Crystal	Case	Theory	Remark	Kinetic energy carried by the projectile 53.3 fs into the trajectory [eV]	Kinetic energy carried by the projectile 72.8 fs into the trajectory [eV]	Kinetic energy carried by the projectile 92.2 fs into the trajectory [eV]	Kinetic energy carried by the projectile 113.1 fs into the trajectory [eV]	Kinetic energy carried by the projectile 134.4 fs into the trajectory [eV]
adsorbate-free monoclinic HfO₂(-111)	one impact of a neutral 25 eV Br atom, perpendicular incidence, aimed 0.1 Å off the highest Hf atom, path 1.69 Å from O (at the top) and 0.10 Å from Hf (0.9 Å below the top), substrate at 0 K, depths from the host's highest atom, positive downward, negative above	r2SCAN molecular dynamics	the total energy wasn't well conserved; one trajectory, not a mean	3.63	4.32	4.18	3.96	3.79